Within RPBE ΔSCF on r2SCAN+rVV10 geometries, a P atom (bonded to 3 H, and to Cu of the surface) of intact adsorbed PH3 on Cu(100) (clean surface) (coverage 0.99 per nm²) (remark: not checked against measurements) is found to have a core-level P 2p3/2 binding-energy shift (relative to P bonded to 3 H in gaseous PH3, after adding the adsorbate-free surface's work function) of -1.61 eV.